Calculated properties

| Crystal | Space group | Theory | Result |
|---|---|---|---|
| Ti3Ir2Zn2 | No. 65 | r2SCAN meta-GGA | electron occupation of the 3d subshell per titanium atom 3.0; DOS-weighted average of E − E_F over occupied Ti 3d states -1.97 eV; electron occupation of the 5d subshell per iridium atom 8.0; DOS-weighted average of E − E_F over occupied Ir 5d states -3.16 eV; electron occupation of the 3d subshell per zinc atom 9.9; DOS-weighted average of E − E_F over occupied Zn 3d states -7.54 eV |
| Mg3Rh2In2 | No. 166 | r2SCAN meta-GGA | shortest Rh–In distance 2.67 angstrom; shortest Mg–Rh distance 2.71 angstrom; Mg–Mg nearest-neighbor distance 2.89 angstrom |